DFT results

Calculations on Ca2MgWN4 [Pmn21] with HSE yield a computed smallest direct band-gap energy E_g,dir of 3.83 eV, a computed E_g (with SOC) of 3.68 eV and a computed smallest direct gap including spin–orbit coupling (SOC) of 3.82 eV.